Simulation summary

HISS run on tetragonal AlGa5Y [P4/mmm, #123], neutral gallium self-interstitial (Ga_i), periodic cell with 28 atoms finished: density of states N(E) averaged over approximately EF ± 0.4 eV = 0.316 states/eV per atom
rev-vdW-DF2 run on tetragonal Cu2NbZr3 [P4/mmm, #123], neutral niobium vacancy (V_Nb), periodic cell with 24 atoms finished: density of states N(E) averaged over approximately EF ± 0.4 eV = 1.187 states/eV per atom
HISS run on tetragonal Mo7V [P4/mmm, #123] finished: density of states N(E) averaged over approximately EF ± 0.4 eV = 0.374 states/eV per atom
HSE06 run on L12 Rh3Ta [Pm-3m, #221], iron replacing tantalum (Fe_Ta), 1-in-8 replacement finished: density of states N(E) averaged over approximately EF ± 0.4 eV = 0.392 states/eV per atom, spin polarisation near the Fermi level = 5.00 %, total magnetization of the cell = 4.619 μ_B, largest local magnetic moment (spin contribution) = 3.858 μ_B
HSE06 run on tetragonal Pd4SrSi2 [P4_2/mnm, #136], neutral strontium vacancy (V_Sr), periodic cell with 28 atoms finished: density of states N(E) averaged over approximately EF ± 0.4 eV = 0.342 states/eV per atom
BEEF-vdW run on Ni2Cu7 [P-31m], neutral Ni-on-Cu antisite (next to 6 Cu and 6 Ni), 27-atom cell finished: density of states N(E) averaged over approximately EF ± 0.4 eV = 0.599 states/eV per atom
PBEsol run on ilmenite MnCoO3, vanadium replacing manganese, 1-in-8 replacement finished: density of states N(E) averaged over approximately EF ± 0.4 eV = 0.524 states/eV per atom, spin polarisation near the Fermi level = -83.81 %, total magnetization of the cell = 2 μ_B, largest local magnetic moment (spin contribution) = 2.357 μ_B
HSE06 run on trigonal Al6IrSi2 [P31m, #157] (remark: doubtful) finished: density of states N(E) averaged over approximately EF ± 0.4 eV = 0.215 states/eV per atom
HSE06 run on rhombohedral Hf2GeSb [R3m, #160], bismuth replacing antimony (Bi_Sb), 1-in-13 replacement finished: density of states N(E) averaged over approximately EF ± 0.4 eV = 0.408 states/eV per atom
PBEsol run on Pt2SnSb3 [Pm] finished: density of states N(E) averaged over approximately EF ± 0.4 eV = 0.269 states/eV per atom, Hill shear modulus = 46.76 GPa, polycrystalline Young's modulus (Hill) = 123.1 GPa, Poisson's ratio (Voigt–Reuss–Hill average) = 0.316
r2SCAN run on tetragonal HfCuP2 [P4/nmm, #129], cobalt replacing copper (Co_Cu), 1-in-8 replacement finished: density of states N(E) averaged over approximately EF ± 0.4 eV = 0.275 states/eV per atom
rVV10 run on trigonal U2N2Te [P-3m1, #164], neutral uranium vacancy (V_U), periodic cell with 30 atoms finished: density of states N(E) averaged over approximately EF ± 0.4 eV = 1.516 states/eV per atom, spin polarisation near the Fermi level = 83.10 %, total magnetization of the cell = 17.91 μ_B, largest local magnetic moment (spin contribution) = 1.486 μ_B
HSE06 run on tetragonal Pt2YLa2 [P4/mbm, #127], neutral yttrium vacancy (V_Y), periodic cell with 30 atoms finished: density of states N(E) averaged over approximately EF ± 0.4 eV = 0.718 states/eV per atom
r2SCAN-L run on orthorhombic BiNbSc [Fmmm, #69] finished: density of states N(E) averaged over approximately EF ± 0.4 eV = 0.761 states/eV per atom
r2SCAN+rVV10 run on NbSi2 [P3112], neutral Nb-on-Si antisite, 27-atom cell finished: density of states N(E) averaged over approximately EF ± 0.4 eV = 0.332 states/eV per atom
PBEsol run on tetragonal In2Ru [P4/mmm, #123], silver replacing indium (Ag_In), 1-in-16 replacement finished: density of states N(E) averaged over approximately EF ± 0.4 eV = 0.487 states/eV per atom
PBEsol run on La4Ag3Sn [I4/mmm], Bi substituting for Sn, 1 in 4 finished: density of states N(E) averaged over approximately EF ± 0.4 eV = 1.032 states/eV per atom
r2SCAN+SOC run on triclinic ZnTi8Sb2 [P-1, #2] finished: density of states N(E) averaged over approximately EF ± 0.4 eV = 1.037 states/eV per atom
rVV10 run on tetragonal Zr2HfCo6Si6 [I4/mmm, #139], nickel replacing cobalt (Ni_Co) (site 2 of 2), doped with 16.7% nickel finished: density of states N(E) averaged over approximately EF ± 0.4 eV = 0.602 states/eV per atom, spin polarisation near the Fermi level = 1.43 %, total magnetization of the cell = 0.850 μ_B, largest local magnetic moment (spin contribution) = 0.550 μ_B
r2SCAN+D3(BJ) run on TiTe2 [R-3m], neutral Te-on-Ti antisite, 36-atom cell finished: density of states N(E) averaged over approximately EF ± 0.4 eV = 0.456 states/eV per atom
HSE06 run on La2Pt3NiIn2 [P3m1], neutral In-on-Ni antisite, 32-atom cell finished: density of states N(E) averaged over approximately EF ± 0.4 eV = 0.440 states/eV per atom
r2SCAN+SOC run on L12 Pt3Mg, neutral platinum vacancy (V_Pt), periodic cell with 32 atoms finished: density of states N(E) averaged over approximately EF ± 0.4 eV = 0.741 states/eV per atom
HSEsol run on TiPdCuIn [F-43m] finished: density of states N(E) averaged over approximately EF ± 0.4 eV = 0.372 states/eV per atom
LDA run on Pt3Au [Pm-3m] finished: density of states N(E) averaged over approximately EF ± 0.4 eV = 1.150 states/eV per atom
PBEsol run on rhombohedral GaTi2C [R-3m, #166] finished: density of states N(E) averaged over approximately EF ± 0.4 eV = 0.404 states/eV per atom
PBEsol run on BaRuSbO6 [P312], neutral Cu interstitial, 27-atom cell finished: density of states N(E) averaged over approximately EF ± 0.4 eV = 0.286 states/eV per atom, spin polarisation near the Fermi level = -11.71 %, total magnetization of the cell = 8.001 μ_B, largest local magnetic moment (spin contribution) = 1.595 μ_B
r2SCAN run on trigonal SnIr [P-3m1, #164], zinc replacing tin (Zn_Sn), 1-in-18 replacement finished: density of states N(E) averaged over approximately EF ± 0.4 eV = 0.433 states/eV per atom
HSEsol run on tetragonal In5PtCa [P4/mmm, #123], cobalt replacing platinum (Co_Pt), 1-in-4 replacement finished: density of states N(E) averaged over approximately EF ± 0.4 eV = 0.270 states/eV per atom
optB88-vdW run on monoclinic Cu2Co3 [Cm, #8], gold replacing copper (Au_Cu) (next to 10 Co and 2 Cu), 1-in-12 replacement finished: density of states N(E) averaged over approximately EF ± 0.4 eV = 1.083 states/eV per atom, spin polarisation near the Fermi level = -65.61 %, total magnetization of the cell = 28.22 μ_B, largest local magnetic moment (spin contribution) = 1.595 μ_B
vdW-DF-cx run on D03-ordered triiron aluminide finished: density of states N(E) averaged over approximately EF ± 0.4 eV = 0.996 states/eV per atom, spin polarisation near the Fermi level = -36.93 %, largest local magnetic moment (spin contribution) = 2.404 μ_B [lab value: ordered moment = 2.14 μB (for Fe, Fe I site)]
r2SCAN+D3(BJ) run on α-molybdenum diboride, zirconium replacing molybdenum (Zr_Mo), doped with 25% zirconium finished: density of states N(E) averaged over approximately EF ± 0.4 eV = 0.379 states/eV per atom
HISS run on tetragonal Zn4Mg5 [I4/mmm, #139], cadmium replacing zinc (Cd_Zn), 1-in-12 replacement finished: density of states N(E) averaged over approximately EF ± 0.4 eV = 0.291 states/eV per atom